DFT results

Calculations on tetragonal Cs2WBr2Cl4 (#139) with r2SCAN+U+rVV10 yield a volume of 31 Å³/atom.

With r2SCAN shifted to the HSE06 gap, we obtain for Cs2Rb3F5 (C2/m) an onset of direct absorption at 1 per μm of 7.36 eV, a theoretical onset above band gap of 0.19 eV, an onset of direct absorption at 10 per μm of 8.80 eV, a direct absorption at 589 nm of 0.00 per μm and an efficiency of an ideal solar cell 0.5 μm thick by direct absorption of 0.0 %.

Calculations on Sr3Ag2Zn9 (Immm) with DFT-r2SCAN yield a states at the Fermi level of 0.38 per eV per atom.

Calculations on tetragonal Rb2Ga3 (#139) with r2SCAN shifted to the HSE06 gap yield a refractive index at 589 nm (across c) of 4.72 and a refractive index at 589 nm (along c) of 4.96.